Computed values

AgHg$_2$GaS$_4$ (I$\bar{4}$2m, #121), Ag-site Cu (Cu$_\text{Ag}$), 1 of 4 replaced / PET-OMat-S (machine-learned potential) / substitution energy -0.01 eV